DFT results

formula; space group; functional; result
Ti3Ni12Sn; P4/mmm; DFT-r2SCAN; "Ti 3d electron count per atom (filled states) 2.9; titanium 3d band centre (filled states only, Fermi level at zero) -2.96 eV; Ni 3d electron count per atom (filled states) 8.9; nickel 3d band centre (filled states only, Fermi level at zero) -2.24 eV; Sn 5s electron count per atom (filled states) 1.5; tin 5s band centre (filled states only, Fermi level at zero) -8.85 eV"
Ta5Au; Cmmm; DFT-r2SCAN; "imaginary part of the interband dielectric function at 0.5 eV 93; imaginary part of the interband dielectric function at 0.75 eV 63; imaginary part of the interband dielectric function at 1 eV 45; imaginary part of the interband dielectric function at 1.25 eV 39; imaginary part of the interband dielectric function at 1.5 eV 32; imaginary part of the interband dielectric function at 2 eV 22"
Cu₅Ge₄; C2, No. 5; DFT-r2SCAN; "N_3d(EF) of Cu in states/(eV·Cu atom) 0.12; N_4s(EF) of Ge in states/(eV·Ge atom) 0.092; N_4p(EF) of Ge in states/(eV·Ge atom) 0.42"
Fr₂Np₂O₇; C2/m, No. 12; DFT-r2SCAN; ΔEf -2.81 eV/atom
CaCs₂GeI₆; P4/mmm, No. 123; r2SCAN + spin-orbit coupling; "magnitude of the valence-band spin splitting 0.00 meV; valence-band spin-splitting coefficient α 0.00 eV Å; SOC-induced conduction-band spin splitting 0.00 meV; spin-splitting coefficient αCB 0.00 eV Å"
Hf2SiP3; P-4m2; DFT-r2SCAN; "reflection dip wavelength λ_dip 690 nm; reflectivity at the dip 43 %"
IrPtZn₆; Pmm2, No. 25; DFT-r2SCAN; "imaginary part of the interband dielectric function at 3 eV 12; imaginary part of the interband dielectric function at 5 eV 8.4"
InLaS₂; R3m, No. 160; r2SCAN+rVV10; "La–S nearest-neighbor distance 2.83 angstrom; In–S nearest-neighbor distance 3.10 angstrom"